DFT results

Q: What does r2SCAN give for barium yttrium arsenide (BaYAs) (I4/mmm)?
A: The density of states N(E) averaged over approximately E_F ± 0.4 eV is 0.991 states/eV per atom.

Task: estimate the r2SCAN result for rhodium palladium platinum oxide (Rh2PdPtO4) (P2/m).
Answer: density of states N(E) averaged over approximately E_F ± 0.4 eV 0.168 states/eV per atom and ΔH_mix relative to RhPdO2 (R-3m) and RhPtO2 (R-3m) -0.036 meV atom⁻¹

Task: estimate the PBEsol result for intermetallic Ta3WRu2 (P4/mmm).
Answer: density of states N(E) averaged over approximately E_F ± 0.4 eV 0.741 states/eV per atom

Q: What does PBEsol give for nitrogen-site carbon (C_N) (next to 6 In) in yttrium indium nitride (YIn3N4) (Pm-3m) (dopant: C, 6.25%)?
A: The density of states N(E) averaged over approximately E_F ± 0.4 eV is 0.329 states/eV per atom.

Task: estimate the r2SCAN result for a neutral missing tungsten atom (v_W) in intermetallic Nb6WRh (I4/mmm) (32 atoms per supercell).
Answer: density of states N(E) averaged over approximately E_F ± 0.4 eV 0.830 states/eV per atom

Q: What does rev-vdW-DF2 give for Ta4SnC2As (P-6m2)?
A: The density of states N(E) averaged over approximately E_F ± 0.4 eV is 0.391 states/eV per atom.

Q: What does rVV10 give for PtTa2Te6 (C2/m)?
A: The density of states N(E) averaged over approximately E_F ± 0.4 eV is 0.300 states/eV per atom, the Hill shear modulus is 12.38 GPa, the VRH-averaged elastic modulus E is 33.07 GPa, the maximum phonon frequency at Γ (simulation cell) is 190.2 cm⁻¹ and the ν_VRH is 0.336.

Task: estimate the rev-vdW-DF2 result for D022 titanium trialuminide (I4/mmm).
Answer: density of states N(E) averaged over approximately E_F ± 0.4 eV 0.460 states/eV per atom

Task: estimate the HSE06 result for a neutral missing platinum atom (v_Pt) (site 3 of 3) in intermetallic Pt5Sn (C2/m) (36 atoms per supercell).
Answer: density of states N(E) averaged over approximately E_F ± 0.4 eV 0.551 states/eV per atom

Q: What does PBEsol+D3(BJ) give for the neutral aluminum self-interstitial (Al_i) in intermetallic Ga2Al (P4/mmm) (54 atoms per supercell)?
A: The density of states N(E) averaged over approximately E_F ± 0.4 eV is 0.383 states/eV per atom.

Task: estimate the r2SCAN+rVV10 result for a neutral Ru-on-Hf antisite (site 2 of 3) in Hf5TaRu6 (Immm) (24-atom cell).
Answer: density of states N(E) averaged over approximately E_F ± 0.4 eV 0.488 states/eV per atom

Task: estimate the PBEsol result for a neutral tellurium-on-palladium antisite (Te_Pd) (site 1 of 2) in palladium gold telluride (Pd3AuTe8) (C2/m) (36 atoms per supercell).
Answer: density of states N(E) averaged over approximately E_F ± 0.4 eV 0.482 states/eV per atom

Task: estimate the r2SCAN+SOC result for vanadium-site lanthanum (La_V) in B2 VRu (Pm-3m) (1 out of 16).
Answer: density of states N(E) averaged over approximately E_F ± 0.4 eV 1.321 states/eV per atom

Q: What does r2SCAN give for intermetallic Hf2MnCo3 (R-3m)?
A: The density of states N(E) averaged over approximately E_F ± 0.4 eV is 0.764 states/eV per atom, the spin polarization near the Fermi level is -31.96 % and the maximum site-projected spin moment is 2.845 Bohr magnetons.

Task: estimate the PBEsol result for intermetallic V3Al (Pm-3n).
Answer: density of states N(E) averaged over approximately E_F ± 0.4 eV 1.487 states/eV per atom

Q: What does HSE06 give for La3AlN (R-3m)?
A: The density of states N(E) averaged over approximately E_F ± 0.4 eV is 0.390 states/eV per atom.